Calculated properties

Crystal; Symmetry; Functional; Remark; Highest optical phonon frequency at Γ [cm^-1]
monoclinic C28H20N2O4; C2/c, monoclinic; HSE06+D3(BJ); without LO-TO splitting; 3286
monoclinic Pd6Ni; C2/m, monoclinic; MACE-MPA-0 (machine-learned potential); without LO-TO splitting; 194
tetragonal CrFe2ZnN; P4/mmm, tetragonal; SevenNet-0 (machine-learned potential); without LO-TO splitting; 567
orthorhombic La4PTe3; Cmmm, orthorhombic; PET-MAD-S 1.6 (machine-learned potential); without LO-TO splitting; 236
rhombohedral In6AlAs6Bi; R3m, rhombohedral; SevenNet-l3i5 (machine-learned potential); without LO-TO splitting; 260
MgGaInSe2STe; P1; PET-MAD-S 1.6 (machine-learned potential); without LO-TO splitting; 321
cubic K3SeO4F; P-43m, cubic; PET-OMat-S (machine-learned potential); without LO-TO splitting; 811
monoclinic benzene (C6H6); -; r2SCAN+D3(BJ); without LO-TO splitting; 3194